Relaxed structures from a DFT study of interstitial Zn at the Ga core of the Lomer edge dislocation in GaP (F-43m)

They can include metastable forms and reference structures, such as a clean host or a free molecule. Learned potentials proposed many of the starting structures, and made any amorphous part.

The defect in the dipole's cell (Ga280P280Zn, charge +2), relaxed in r2SCAN:
561
Lattice="19.1433 -19.3605 -1.9294 19.1434 19.3605 1.9258 0 0 15.4207" pbc="T T T"
Ga 11.553 -1.168 -0.057
Ga 19.144 -17.304 0
P 17.351 -15.863 -0.001
P 21.16 -15.915 0
Ga 19.649 -11.763 0
Ga 23.488 -11.798 0.004
Ga 15.905 -11.663 -0.001
Ga 12.146 -11.502 -0.002
P 25.499 -10.473 -0.001
P 21.589 -10.386 0
P 14.075 -10.252 -0.002
P 17.814 -10.327 -0.001
P 10.209 -10.247 -0.003
Ga 8.291 -6.421 -0.004
Ga 12.126 -6.415 -0.004
Ga 15.876 -6.299 -0.002
Ga 19.604 -6.225 -0.001
Ga 23.461 -6.217 0
Ga 27.383 -6.136 0.001
Ga 31.316 -6.137 0.002
P 10.205 -5.162 -0.005
P 6.456 -5.024 -0.002
P 13.95 -5.008 -0.004
P 17.668 -4.841 -0.001
P 21.481 -4.834 0
P 25.363 -4.779 0
P 33.336 -4.781 0
P 29.35 -4.666 0.001
Ga 8.822 -1.272 -0.041
Ga 5.147 -0.881 0.01
Ga 15.194 -0.811 0.005
Ga 1.4 -0.736 0.003
Ga 18.995 -0.723 0.001
Ga 22.857 -0.676 0
Ga 35.836 -0.679 -0.001
Ga 26.794 -0.579 -0.001
Ga 31.904 -0.58 -0.001
P 7.266 0.485 0.058
P 18.769 -18.648 1.927
Ga 17.574 -14.503 1.927
Ga 21.383 -14.546 1.929
P 23.396 -13.2 1.928
P 19.533 -13.133 1.926
P 15.831 -12.987 1.926
Ga 10.21 -8.96 1.925
Ga 14.069 -8.961 1.925
Ga 17.822 -8.987 1.926
Ga 21.6 -8.998 1.928
Ga 25.49 -9.035 1.928
P 8.274 -7.699 1.926
P 12.141 -7.695 1.925
P 15.943 -7.613 1.924
P 19.693 -7.59 1.927
P 23.537 -7.623 1.927
P 27.42 -7.575 1.929
Ga 10.214 -3.886 1.914
Ga 6.57 -3.703 1.908
Ga 13.832 -3.676 1.901
Ga 17.49 -3.492 1.931
Ga 21.306 -3.461 1.928
Ga 25.235 -3.381 1.928
Ga 33.462 -3.383 1.929
Ga 29.348 -3.233 1.929
P 8.473 -2.404 1.947
P 11.925 -2.376 1.912
P 15.522 -2.129 1.938
P 19.305 -2.071 1.93
P 23.16 -2.038 1.928
P 35.537 -2.04 1.927
P 27.159 -1.933 1.927
P 31.539 -1.933 1.927
Ga 12.628 1.833 1.948
Ga 3.845 2.01 1.937
Ga 16.573 2.012 1.933
Ga 20.415 2.057 1.928
Ga 24.189 2.118 1.927
Ga 34.514 2.119 1.925
Ga 27.703 2.577 1.925
Ga 31 2.576 1.925
P 10.223 2.958 1.939
P 5.955 3.338 1.936
P 14.467 3.339 1.935
P 18.403 3.446 1.93
P 22.21 3.496 1.927
P 25.764 3.776 1.925
P 32.94 3.777 1.925
P 29.352 4.124 1.924
Ga 8.279 7.401 1.929
Ga 16.082 7.562 1.938
Ga 19.914 7.593 1.929
Ga 23.657 7.694 1.925
Ga 27.416 7.857 1.924
P 10.213 8.869 1.933
P 14.079 8.904 1.939
P 17.976 8.975 1.932
P 21.747 9.031 1.927
P 25.486 9.106 1.924
Ga 23.675 13.047 1.926
Ga 16.094 13.141 1.931
Ga 19.945 13.125 1.928
P 18.073 14.523 1.928
P 21.881 14.506 1.928
P 4.877 -2.157 1.956
Ga 7.823 1.877 1.968
Ga 12.166 7.428 1.95
Ga 8.297 -6.405 3.847
Ga 12.123 -6.401 3.848
Ga 15.864 -6.287 3.843
P 10.209 -5.142 3.85
P 6.469 -5.003 3.842
P 13.941 -4.988 3.834
Ga 19.153 -17.301 3.854
P 17.356 -15.864 3.853
P 21.169 -15.916 3.853
Ga 19.648 -11.764 3.854
Ga 23.487 -11.802 3.855
Ga 15.904 -11.663 3.853
Ga 12.146 -11.501 3.853
P 25.493 -10.468 3.857
P 21.589 -10.388 3.854
P 14.074 -10.251 3.853
P 17.814 -10.326 3.854
P 10.209 -10.246 3.853
Ga 19.602 -6.224 3.855
Ga 23.461 -6.218 3.856
Ga 27.382 -6.137 3.858
Ga 31.316 -6.137 3.859
P 17.666 -4.841 3.857
P 21.48 -4.835 3.856
P 25.363 -4.78 3.856
P 33.337 -4.781 3.857
P 29.349 -4.666 3.857
Ga 9.007 -1.138 3.881
Ga 11.424 -1.145 3.87
Ga 5.294 -0.786 3.863
Ga 15.126 -0.789 3.864
Ga 1.439 -0.722 3.857
Ga 18.973 -0.719 3.857
Ga 22.849 -0.675 3.855
Ga 35.851 -0.675 3.853
Ga 26.791 -0.579 3.854
Ga 31.909 -0.579 3.854
P 7.404 0.525 3.861
P 13.021 0.521 3.869
P 3.495 0.666 3.859
P 16.922 0.668 3.859
P 20.79 0.712 3.856
P 24.669 0.785 3.855
P 34.034 0.786 3.853
P 28.232 1.295 3.852
P 30.471 1.296 3.853
Ga 10.211 4.449 3.886
Ga 6.141 4.727 3.869
Ga 14.281 4.72 3.866
Ga 18.179 4.811 3.858
Ga 21.987 4.855 3.855
Ga 25.665 5.096 3.853
Ga 33.039 5.097 3.852
Ga 29.353 5.369 3.852
P 8.249 5.957 3.86
P 12.174 5.958 3.863
P 16.165 6.159 3.859
P 20.028 6.225 3.856
P 23.729 6.372 3.853
P 27.422 6.577 3.852
P 31.283 6.578 3.851
Ga 10.207 10.318 3.862
Ga 14.074 10.333 3.866
Ga 17.959 10.359 3.86
Ga 21.735 10.366 3.855
Ga 25.491 10.394 3.852
P 16.025 11.741 3.861
P 23.614 11.74 3.853
P 12.138 11.786 3.86
P 19.865 11.766 3.858
Ga 22.048 15.848 3.862
Ga 18.244 15.894 3.857
P 20.246 17.284 3.859
P 18.77 -18.649 5.78
Ga 17.573 -14.503 5.78
Ga 21.382 -14.547 5.779
P 23.396 -13.201 5.782
P 19.533 -13.133 5.781
P 15.831 -12.987 5.78
Ga 10.211 -8.953 5.777
Ga 14.066 -8.955 5.778
Ga 17.815 -8.981 5.777
Ga 21.598 -8.997 5.781
Ga 25.49 -9.037 5.787
P 8.277 -7.689 5.776
P 12.141 -7.685 5.777
P 15.937 -7.602 5.774
P 19.691 -7.59 5.781
P 23.537 -7.624 5.784
P 27.42 -7.578 5.786
Ga 10.209 -3.863 5.779
Ga 6.574 -3.704 5.777
Ga 13.845 -3.701 5.778
Ga 17.484 -3.484 5.783
Ga 21.303 -3.459 5.783
Ga 25.233 -3.38 5.783
Ga 33.465 -3.381 5.783
Ga 29.348 -3.232 5.783
P 8.449 -2.412 5.778
P 11.966 -2.413 5.776
P 4.905 -2.13 5.78
P 15.513 -2.128 5.785
P 19.302 -2.068 5.783
P 23.157 -2.037 5.783
P 35.543 -2.038 5.781
P 27.158 -1.932 5.782
P 31.542 -1.933 5.782
Ga 12.578 1.844 5.794
Ga 7.853 1.85 5.79
Ga 3.866 2.018 5.785
Ga 16.552 2.015 5.786
Ga 20.406 2.058 5.783
Ga 24.185 2.118 5.782
Ga 34.518 2.119 5.78
Ga 27.703 2.576 5.779
Ga 31.001 2.576 5.78
P 10.21 2.973 5.799
P 5.977 3.332 5.785
P 14.443 3.333 5.788
P 18.391 3.443 5.784
P 22.204 3.494 5.782
P 25.762 3.775 5.78
P 32.941 3.776 5.78
P 29.352 4.123 5.779
Ga 8.27 7.411 5.79
Ga 12.147 7.407 5.794
Ga 16.071 7.553 5.787
Ga 19.91 7.591 5.783
Ga 23.655 7.694 5.78
Ga 27.416 7.858 5.779
P 10.208 8.868 5.789
P 14.066 8.892 5.789
P 17.968 8.968 5.784
P 21.744 9.029 5.781
P 25.486 9.106 5.78
Ga 16.096 13.143 5.788
Ga 19.951 13.129 5.785
Ga 23.691 13.061 5.773
P 18.077 14.524 5.786
P 21.887 14.509 5.789
Ga 19.145 -17.304 7.707
P 17.351 -15.864 7.708
P 21.161 -15.917 7.706
Ga 19.645 -11.76 7.705
Ga 23.484 -11.798 7.705
Ga 15.903 -11.661 7.706
Ga 12.145 -11.499 7.706
P 25.497 -10.476 7.717
P 21.587 -10.386 7.707
P 17.811 -10.322 7.705
P 10.209 -10.243 7.704
P 14.074 -10.248 7.705
Ga 8.298 -6.404 7.705
Ga 12.122 -6.399 7.707
Ga 15.871 -6.296 7.709
Ga 19.602 -6.223 7.709
Ga 23.46 -6.217 7.71
Ga 27.382 -6.137 7.712
Ga 31.316 -6.137 7.712
P 10.208 -5.141 7.706
P 6.462 -5.013 7.703
P 13.952 -5.003 7.709
P 17.666 -4.841 7.709
P 21.48 -4.834 7.71
P 25.362 -4.779 7.71
P 33.337 -4.781 7.71
P 29.35 -4.667 7.711
Ga 9.001 -1.168 7.704
Ga 11.422 -1.168 7.703
Ga 5.3 -0.788 7.7
Ga 15.117 -0.789 7.71
Ga 1.442 -0.721 7.709
Ga 18.969 -0.718 7.71
Ga 22.847 -0.674 7.71
Ga 35.852 -0.675 7.708
Ga 26.79 -0.578 7.709
Ga 31.91 -0.579 7.709
P 7.41 0.515 7.704
P 13.01 0.515 7.71
P 3.498 0.663 7.706
P 16.917 0.666 7.71
P 20.788 0.712 7.709
P 24.668 0.785 7.709
P 34.034 0.786 7.707
P 28.232 1.295 7.707
P 30.471 1.296 7.708
Ga 10.207 4.449 7.721
Ga 6.14 4.724 7.706
Ga 14.278 4.716 7.714
Ga 18.176 4.81 7.711
Ga 21.986 4.854 7.709
Ga 25.665 5.096 7.707
Ga 33.039 5.097 7.707
Ga 29.352 5.369 7.707
P 8.245 5.956 7.717
P 12.17 5.954 7.722
P 16.163 6.157 7.713
P 20.026 6.224 7.709
P 23.729 6.371 7.707
P 27.422 6.577 7.706
P 31.283 6.579 7.706
Ga 10.207 10.313 7.718
Ga 14.068 10.324 7.716
Ga 17.957 10.357 7.709
Ga 21.741 10.371 7.704
Ga 25.495 10.401 7.704
P 16.021 11.736 7.713
P 23.62 11.748 7.701
P 12.137 11.783 7.716
P 19.864 11.763 7.708
Ga 18.253 15.9 7.711
Ga 22.073 15.874 7.707
P 20.256 17.29 7.709
P 18.751 -18.652 9.633
Ga 17.568 -14.502 9.634
Ga 21.371 -14.545 9.627
P 23.387 -13.193 9.632
P 19.526 -13.128 9.633
P 15.828 -12.984 9.634
Ga 10.21 -8.957 9.633
Ga 14.069 -8.96 9.634
Ga 17.821 -8.987 9.636
Ga 21.6 -8.998 9.636
Ga 25.49 -9.035 9.64
P 8.274 -7.696 9.63
P 12.142 -7.692 9.631
P 15.943 -7.612 9.636
P 19.693 -7.591 9.636
P 23.537 -7.623 9.638
P 27.421 -7.577 9.64
Ga 10.21 -3.865 9.634
Ga 6.573 -3.708 9.632
Ga 13.841 -3.694 9.639
Ga 17.486 -3.487 9.635
Ga 21.304 -3.46 9.636
Ga 25.234 -3.38 9.637
Ga 33.462 -3.382 9.636
Ga 29.348 -3.232 9.637
P 8.45 -2.411 9.633
P 11.959 -2.401 9.64
P 4.878 -2.161 9.602
P 15.517 -2.128 9.634
P 19.304 -2.07 9.636
P 23.159 -2.038 9.637
P 35.537 -2.04 9.634
P 27.159 -1.932 9.637
P 31.54 -1.933 9.636
Ga 12.604 1.825 9.638
Ga 7.827 1.855 9.612
Ga 3.848 2.009 9.63
Ga 16.562 2.011 9.637
Ga 20.41 2.057 9.637
Ga 24.187 2.118 9.636
Ga 34.514 2.119 9.634
Ga 27.703 2.576 9.634
Ga 31 2.576 9.635
P 10.206 2.943 9.64
P 5.959 3.329 9.63
P 14.453 3.331 9.64
P 18.396 3.443 9.638
P 22.207 3.495 9.636
P 25.763 3.776 9.634
P 32.94 3.777 9.634
P 29.352 4.124 9.634
Ga 8.275 7.395 9.649
Ga 12.149 7.402 9.648
Ga 16.078 7.559 9.635
Ga 19.914 7.594 9.634
Ga 23.657 7.696 9.632
Ga 27.417 7.86 9.632
P 10.209 8.861 9.649
P 14.067 8.889 9.646
P 17.973 8.972 9.636
P 21.747 9.032 9.631
P 25.487 9.108 9.63
Ga 16.096 13.141 9.638
Ga 19.95 13.129 9.632
Ga 23.686 13.056 9.632
P 18.076 14.523 9.636
P 21.886 14.508 9.625
Ga 5.211 -0.855 11.525
P 7.314 0.44 11.485
Ga 10.237 4.41 11.536
Ga 6.126 4.731 11.53
Ga 19.109 -17.308 11.562
P 17.33 -15.859 11.563
P 21.099 -15.901 11.562
Ga 19.649 -11.764 11.563
Ga 23.49 -11.8 11.565
Ga 15.905 -11.663 11.563
Ga 12.146 -11.501 11.562
P 25.499 -10.473 11.567
P 21.591 -10.389 11.564
P 14.075 -10.251 11.562
P 17.815 -10.327 11.564
P 10.209 -10.246 11.561
Ga 8.292 -6.416 11.559
Ga 12.125 -6.41 11.56
Ga 15.874 -6.298 11.564
Ga 19.604 -6.225 11.563
Ga 23.461 -6.217 11.565
Ga 27.383 -6.136 11.567
Ga 31.316 -6.137 11.566
P 10.206 -5.158 11.552
P 6.454 -5.025 11.552
P 13.951 -5.006 11.563
P 17.668 -4.842 11.562
P 21.481 -4.834 11.564
P 25.363 -4.779 11.565
P 33.336 -4.781 11.565
P 29.35 -4.666 11.566
Ga 8.994 -1.168 11.556
Ga 11.432 -1.137 11.556
Ga 15.14 -0.794 11.557
Ga 1.412 -0.733 11.56
Ga 18.982 -0.722 11.563
Ga 22.853 -0.675 11.564
Ga 35.839 -0.679 11.561
Ga 26.792 -0.579 11.564
Ga 31.905 -0.58 11.563
P 13.051 0.52 11.572
P 3.459 0.652 11.553
P 16.938 0.664 11.563
P 20.798 0.71 11.563
P 24.672 0.784 11.564
P 34.026 0.785 11.561
P 28.231 1.296 11.562
P 30.469 1.296 11.562
Ga 14.31 4.723 11.557
Ga 18.191 4.812 11.562
Ga 21.993 4.855 11.563
Ga 25.667 5.097 11.561
Ga 33.037 5.099 11.561
Ga 29.353 5.371 11.561
P 8.257 5.923 11.589
P 12.184 5.941 11.586
P 16.181 6.17 11.562
P 20.036 6.23 11.562
P 23.733 6.374 11.561
P 27.423 6.58 11.56
P 31.282 6.581 11.559
Ga 10.208 10.316 11.572
Ga 14.072 10.327 11.569
Ga 17.958 10.357 11.564
Ga 21.736 10.366 11.56
Ga 25.492 10.396 11.559
P 16.023 11.738 11.566
P 23.613 11.739 11.556
P 12.139 11.784 11.569
P 19.864 11.764 11.56
Ga 18.245 15.896 11.562
Ga 22.052 15.852 11.55
P 20.246 17.283 11.557
P 8.437 -2.46 13.443
P 18.745 -18.65 13.494
Ga 17.57 -14.503 13.492
Ga 21.377 -14.546 13.497
P 23.395 -13.195 13.496
P 19.53 -13.13 13.493
P 15.83 -12.986 13.492
Ga 10.209 -8.961 13.489
Ga 14.07 -8.962 13.49
Ga 17.822 -8.988 13.492
Ga 21.601 -8.999 13.492
Ga 25.491 -9.035 13.494
P 8.274 -7.7 13.487
P 12.142 -7.696 13.488
P 15.944 -7.613 13.491
P 19.694 -7.591 13.492
P 23.538 -7.623 13.493
P 27.421 -7.576 13.494
Ga 10.209 -3.905 13.486
Ga 6.539 -3.741 13.486
Ga 13.855 -3.704 13.493
Ga 17.492 -3.492 13.49
Ga 21.306 -3.461 13.492
Ga 25.235 -3.38 13.493
Ga 33.46 -3.383 13.492
Ga 29.348 -3.232 13.493
P 11.947 -2.427 13.457
P 4.868 -2.167 13.475
P 15.523 -2.132 13.487
P 19.307 -2.071 13.492
P 23.161 -2.038 13.492
P 35.534 -2.041 13.49
P 27.16 -1.932 13.492
P 31.538 -1.933 13.492
Ga 7.189 1.605 13.453
Ga 12.805 1.89 13.485
Ga 3.734 1.995 13.486
Ga 16.633 2.013 13.491
Ga 20.437 2.056 13.492
Ga 24.197 2.117 13.491
Ga 34.501 2.118 13.49
Ga 27.705 2.577 13.49
Ga 30.996 2.576 13.49
P 5.797 3.401 13.493
P 14.591 3.378 13.498
P 18.443 3.454 13.493
P 22.225 3.498 13.491
P 25.768 3.778 13.489
P 32.932 3.779 13.489
P 29.351 4.126 13.489
Ga 8.277 7.401 13.503
Ga 12.156 7.413 13.504
Ga 16.079 7.557 13.495
Ga 19.914 7.592 13.492
Ga 23.657 7.694 13.489
Ga 27.416 7.858 13.488
P 10.212 8.865 13.5
P 14.073 8.895 13.497
P 17.974 8.972 13.493
P 21.746 9.031 13.489
P 25.486 9.107 13.487
Ga 23.676 13.047 13.485
Ga 16.094 13.141 13.494
Ga 19.945 13.125 13.488
P 18.073 14.522 13.491
P 21.88 14.504 13.482
P 10.544 2.956 13.59
Zn 9.991 0.865 14.582
P 13.121 0.54 15.422
P 3.442 0.665 15.428
P 16.961 0.672 15.424
P 20.806 0.712 15.421
P 24.675 0.785 15.42
P 34.024 0.785 15.419
P 28.232 1.296 15.418
P 30.47 1.296 15.418
Ga 14.318 4.732 15.438
Ga 18.195 4.812 15.424
Ga 21.994 4.855 15.42
Ga 25.668 5.097 15.418
Ga 33.038 5.097 15.418
Ga 29.353 5.37 15.417
P 8.275 5.932 15.419
P 12.217 5.986 15.446
P 16.189 6.173 15.43
P 20.038 6.229 15.422
P 23.734 6.374 15.418
P 27.423 6.579 15.417
P 31.283 6.58 15.416
Ga 10.209 10.318 15.427
Ga 14.072 10.329 15.426
Ga 17.958 10.357 15.422
Ga 21.735 10.365 15.418
Ga 25.49 10.394 15.416
P 16.024 11.739 15.423
P 23.612 11.74 15.416
P 12.139 11.785 15.424
P 19.863 11.764 15.419
Ga 22.039 15.842 15.413
Ga 18.24 15.893 15.419
P 20.239 17.282 15.417
Ga 10.303 4.467 15.48
Ga 6.143 4.737 15.455
